Calculations on one impact of a neutral 25 eV Ne atom on Si(100)-(2×1):Cl with one Cl per dimer Si atom (normal incidence, impact parameter 1.91 Å to Si (1.2 Å below the top) and 0.14 Å to another Si (2.5 Å below the top), slab at 0 K) with r²SCAN molecular dynamics (remark: the slab is thin for this impact; one trajectory, not a mean) yield a max. Ne depth relative to the highest host atom (positive below, negative above) of 1.50 angstrom.